DFT results

Formula & Case & Method & Remark & E°_red (vs. SHE) [V] \\
\hline
aqueous half-reaction [Ce(NH3)(H2O)8]⁴⁺ + e⁻ ⇌ [Ce(NH3)(H2O)8]³⁺ & - & ωB97M-V/C-PCM//B3LYP-D4 with no outer waters and a literature proton hydration energy & the same calculation in ωB97M-V/SMD missed its lab check & 3.30 \\
the aqueous half-reaction [Cu(OH)3(H2O)] + H2O + H⁺ + e⁻ ⇌ [Cu(OH)2(H2O)3] & - & PBE0-D3(BJ)/SMD//B3LYP-D4 with no outer waters & the same calculation in ωB97M-V/SMD missed its lab check; the method's mean absolute error on like measurements is 0.38 V & 1.90 \\
the aqueous half-reaction [PtCl2(OH)3(H2O)]⁻ + 2 H⁺ + 2 e⁻ ⇌ [PtCl2(OH)(H2O)]⁻ + 2 H2O & - & ωB97M-V/SMD//B3LYP-D4 with 12 explicit outer waters & the method's mean absolute error on like measurements is 0.19 V & 1.05 \\
aqueous half-reaction [RuF2(H2O)4]²⁺ + e⁻ ⇌ [RuF2(H2O)4]⁺ & - & PBE0-D3(BJ)/SMD//B3LYP-D4 with no outer waters and a literature proton hydration energy & the same calculation in ωB97M-V/SMD missed its lab check; the method's mean absolute error on like measurements is 0.38 V & 1.53 \\
aqueous half-reaction [RuF(OH)4(H2O)]⁻ + H⁺ + e⁻ ⇌ [RuF(OH)3(H2O)2]⁻ & - & r2SCAN-D4/SMD//B3LYP-D4 with no outer waters & the same calculation in ωB97M-V/SMD missed its lab check; the method's mean absolute error on like measurements is 0.26 V & -0.27 \\
aqueous half-reaction [MoOF3(OH)(H2O)] + e⁻ ⇌ [MoOF3(OH)(H2O)]⁻ & - & LC-ωPBE-D3(BJ)/SMD//B3LYP-D4 with no outer waters and a literature proton hydration energy & the same calculation in ωB97M-V/SMD missed its lab check; the method's mean absolute error on like measurements is 0.44 V & 0.80 \\
aqueous half-reaction [Co(H3SiO4)(H2O)5]²⁺ + e⁻ ⇌ [Co(H3SiO4)(H2O)5]⁺ & ligand, in any protonation state: silicate & PBE0-D3(BJ)/SMD//B3LYP-D4 with 12 explicit outer waters & the method's mean absolute error on like measurements is 0.19 V & 1.92 \\
the aqueous half-reaction [Sn(H2PO4)(OH)3(H2O)2] + 2 H⁺ + 2 e⁻ ⇌ [Sn(HPO4)(H2O)3] + 2 H2O & ligand, in any protonation state: phosphate & LC-ωPBE-D3(BJ)/SMD//B3LYP-D4 with no outer waters & the same calculation in ωB97M-V/SMD missed its lab check; the method's mean absolute error on like measurements is 0.44 V & 0.26 \\